First-principles data

reaction Mo((CH3)3CN)2(N(CH3)2)2* → Mo((CH3)3CN)2(CH3NCH2)(N(CH3)2)* + H* on Si-terminated Mo5Si3(110) by harmonic transition-state theory on optB88-vdW//rev-vdW-DF2 (remark: the same calculation in rev-vdW-DF2 missed its lab check on barriers) → log10 of the forward rate coefficient in s⁻¹ at 200 °C -0.2, log10 of the forward rate coefficient in s⁻¹ at 300 °C 1.7, log10 of the forward rate coefficient in s⁻¹ at 400 °C 3.0, log₁₀(k_−1/s⁻¹), reverse step, per site with θ = 1 for each reacting adsorbate, T = 300 °C 2.9, log10 of the fraction of gas-phase collisions with the surface that lead to reaction at 300 °C -0.7
H diffusion along the Σ3 (111)[1-10] symmetric tilt grain boundary in fcc Cu by DFT-r2SCAN (remark: this method missed its lab check) → segregation energy relative to the most stable site in bulk Cu (negative = favourable) -0.01 eV
a free-standing (111) film of 6 cation layers cut from polar orthorhombic (Pca21) ZrO2, polar axis c, with 1 × (OH⁻ added on the positive face and H⁺ added on the negative face), doped with 2 N for O and 1 O vacancy per 46 Å² cell, dopants in the outermost cation layer at the polarization's negative face by PBEsol on r2SCAN+rVV10 geometries (remark: the same calculation in r2SCAN+rVV10 missed its lab check; includes a lasting rearrangement of the host; the doped film is only metastable with the dopants in the middle) → dopant segregation energy with respect to the film centre (negative if favourable) -0.530 eV per N
ferroelectric orthorhombic hafnium oxide, pair made of a silicon-for-hafnium substitution and a nitrogen-for-oxygen substitution (Si_Hf–N_O), charge +3, at a 3-fold site of O, C1 symmetry, local vibrational mode: the highest of 2 by HSE06 at r2SCAN's lattice (remark: its lab check passed, but had no case like this) → harmonic frequency 1023 1/cm
bare α-Al2O3(0001), ordered monolayer of the carboxylic acid C12H25NO2 (R-COOH → RCOO* + H*, R = 11-aminoundecyl, H* on a surface anion), 2.56 molecules per nm², 1 per cell by optB88-vdW on rev-vdW-DF2 geometries (remark: not checked against measurements) → reaction energy per molecule relative to the uncoated surface and gas-phase molecules (negative = favorable) -3.51 eV
elementary step RuF5* → RuF4* + F* on the Al-terminated (100) surface of RuAl at a preadsorbed Al coverage of 14.9 nm⁻², surface cell area 1.07 nm² by optB88-vdW//rev-vdW-DF2 (remark: the same calculation in rev-vdW-DF2 missed its lab check on clean surfaces' barriers; the surface itself rearranges; the layer is metastable; further bonds break past the saddle) → transition-state level on the energy profile, with the gas-phase reactant as zero -7.68 eV, ΔEa,app (covered − clean), with gas-phase reference states 0.89 eV
ScF3(100) at its fivefold site, reaction Sc* + en(g) → Sc(en)* (en = ethylenediamine) at a top Sc atom (originally bonded to 5 F), 1.62 nm² surface cell by RPBE//r2SCAN+rVV10 (remark: not checked against measurements; includes a rearrangement of the surface) → reaction energy of the ligand uptake step -1.14 eV
amorphous In-Ga mixed oxide with a molar In-to-Ga ratio of 2:1, In atom (bonded to 6 O at 2.08 to 2.44 Å) (the lower in coupling of 2 such), undefected host, quenched structure no. 6 by HSE06 on r2SCAN geometries (remark: such values missed their lab check, which had only other elements; a learned potential made the glass) → ¹¹⁵In quadrupolar coupling constant C_Q 254 MHz